Calculated properties

[HSE06+SOC] Ba2Y2O5 (P4/mmm), electrons: highest power factor over relaxation time (300 K) = 3.5 ×10¹⁰ W/(m K² s), highest power factor over relaxation time (600 K) = 9.6 ×10¹⁰ W/(m K² s), highest power factor over relaxation time (900 K) = 18 ×10¹⁰ W/(m K² s)
[r²SCAN+SOC] Ba3Zn3(TeO6)(PO4)2 (P321), holes: highest power factor over relaxation time (300 K) = 8.2 ×10¹⁰ W/(m K² s), highest power factor over relaxation time (600 K) = 10 ×10¹⁰ W/(m K² s), highest power factor over relaxation time (900 K) = 11 ×10¹⁰ W/(m K² s)